DFT results

With r2SCAN+rVV10, we obtain for SrIr4Bi12 (Im-3) an interband ε2 (3 eV) of 18 and an interband ε2 (5 eV) of 7.3.
Calculations on Al5InSr2Ba3 (P-6m2) with r2SCAN yield an electrons per atom (filled shells, Ba 5p) of 5.9, a band centre from the Fermi level (filled shells, Ba 5p) of -13.75 eV, an electrons per atom (filled shells, In 5s) of 1.7, a band centre from the Fermi level (filled shells, In 5s) of -4.79 eV, an electrons per atom (filled shells, In 5p) of 3.2 and a band centre from the Fermi level (filled shells, In 5p) of -0.68 eV.